At the PBE+D3 level, a (110) slab of ordered Mg0.5Zn0.5O in P4/mmm, #123 (d_slab = 4.2 Å) shows an IP of 4.70 eV.
According to GGA-PBE, a (001) slab of α-NaO3V (d_slab = 5.5 Å) has an IP of 7.07 eV.
According to r²SCAN, a freestanding sheet of AsBiSeTe2 in R3m, #160 (layer count 1) (remark: doubtful) has an IP of 5.24 eV.
At the GGA-PBE level, a (100) slab of tetragonal HfO3Sr in I4/mcm, #140 (d_slab = 11.4 Å) shows an IP of 6.12 eV.
According to r2SCAN+rVV10, a (11-20) slab of AlAs3GaIn in P3m1, #156 (d_slab = 10.3 Å) has an IP of 5.30 eV.
At the DFT-LDA level, a sheet of PbSn3O4 in Amm2 (2 layers) (remark: doubtful) shows an IP of 4.12 eV.
At the HSE level, a (11-20) slab of ClHK2 in R-3m, #166 (d_slab = 8.6 Å) shows an IP of 4.73 eV.
At the GGA-PBE level, a (110) slab of roquesite (CuInS2) (d_slab = 3.9 Å) shows an IP of 5.39 eV. In experiments on CuInS2 (I-42d), the ionisation energy is 5.05 eV.
At the WC level, a (010) slab of LaO3Y in P21/m, #11 (d_slab = 3.8 Å) shows an IP of 4.46 eV.
According to DFT-LDA, a freestanding sheet of GeSb2Se4 in R3m, #160 (layer count 1) (remark: doubtful) has an IP of 5.76 eV.
According to GGA-PBE, a (100) slab of AlBr4Cs in Pnma, #62 (d_slab = 12.6 Å) has an IP of 6.79 eV.
According to HSE06@PBE, a freestanding sheet of Sb2SeTe2 in R3m, #160 (3 ML) (remark: doubtful) has an IP of 4.26 eV.
At the GGA-PBEsol level, the (010) surface of InGa2P2As in Cm (8.0 Å film) shows an IP of 5.20 eV.
According to GGA-PBE, the (11-20) surface of GaBSb2 in P3m1 (7.9 Å film) has an IP of 4.56 eV.
According to GGA-PBEsol, a freestanding sheet of BiSbTe3 has an IP of 5.13 eV.
According to HSE, a (010) slab of ordered In0.25Ga0.25Al0.5Sb in Cm, #8 (d_slab = 8.8 Å) has an IP of 5.13 eV.
According to PBEsol+D3, a freestanding sheet of HgPbSe2 in R3m, #160 (layer count 1) (remark: doubtful) has an IP of 5.75 eV.
According to HSE, a (100) slab of ordered In0.75Ga0.25Te0.5Se0.5 in C2, #5 (d_slab = 8.2 Å) (remark: doubtful: the cells may differ in a second way, such as a distortion that only some of them made, so their differences needn't come from the stated change) has an IP of 5.29 eV.
At the GGA-PBE level, a (11-20) slab of ordered Cd0.5Zn0.5Se0.5Te0.5 in P3m1, #156 (d_slab = 6.4 Å) shows an IP of 5.58 eV.
According to r2SCAN+D3(BJ), a freestanding sheet of ordered GaTe0.5Se0.5 in P-3m1, #164 (2 ML) has an IP of 5.23 eV.
According to GGA-PBEsol, the (110) surface of SrCaPBr in P4/mmm (6.1 Å film) has an IP of 3.57 eV.
According to GGA-PBE, a (100) slab of O4SiZr in I-4m2, #119 (d_slab = 5.6 Å) has an IP of 5.98 eV.
At the GGA-PBE level, the (100) surface of HfTiO4 in C2/m (6.1 Å film) shows an IP of 5.63 eV.
At the HSE06@PBE level, a sheet of WSSe in P-3m1 (2 layers) shows an IP of 4.68 eV.
At the PBEsol+D3(BJ) level, a freestanding sheet of ordered GaSe0.5S0.5 in R3m, #160 (2 ML) (remark: doubtful) shows an IP of 5.48 eV.
At the GGA-PBE level, a (001) slab of B1 HLi (d_slab = 4.0 Å) shows an IP of 4.08 eV.
According to WC, a P_{Te} center in a sheet of ordered InTe0.5Se0.5 (25% P-doped) (remark: doubtful) has an IP of 5.37 eV.
According to PBEsol0, the (11-20) surface of CdZnO2 in P3m1 (6.7 Å film) has an IP of 7.15 eV.
According to GGA-PBEsol, a (100) slab of stishovite (O2Si) (d_slab = 12.6 Å) has an IP of 8.55 eV. When O2Si (amorphous) is measured, the ionisation energy is 9.4 eV.
At the DFT-LDA level, a freestanding sheet of Au2MgS4Si in Pmn21, #31 (2 ML) shows an IP of 5.61 eV.
According to GGA-PBE, a (11-20) slab of C3GePb4 in P3m1, #156 (d_slab = 7.9 Å) has an IP of 4.44 eV.
According to PBE+D3, a (11-20) slab of ordered GaP0.5As0.25Sb0.25 in R3m, #160 (d_slab = 6.1 Å) has an IP of 4.99 eV.